am-InGaZnO4, O atom (bonded to 1 In and 2 Ga; 3.00 Å from the defect) at an O vacancy holding one H (charge +1; as H on metal; the missing O was bonded to 2 Ga and 1 Zn; nearest metals Ga at 1.9 Å, Zn at 2.4 Å, Ga at 2.9 Å, Ga at 3.0 Å and In at 3.5 Å)
functional: LAK on r2SCAN geometries
remark: such values missed their lab check; a learned potential made the glass
¹⁷O quadrupole coupling constant (C_Q): 3.38 MHz

amorphous In-Ga-Zn-O (In:Ga:Zn = 3:1:2), O atom (bonded to 2 In, 1 Ga and 1 Zn; to 1 In, 1 Ga and 1 Zn without the defect; 2.64 Å from the defect) at interstitial H (charge -1; as H on metal; nearest metals Ga at 1.6 Å, In at 2.2 Å, Zn at 3.2 Å, Zn at 3.3 Å and Zn at 3.3 Å)
functional: HSE06 on r2SCAN geometries
remark: such values missed their lab check; a learned potential made the glass; usually not the lowest form at this charge
¹⁷O quadrupole coupling constant (C_Q): 1.53 MHz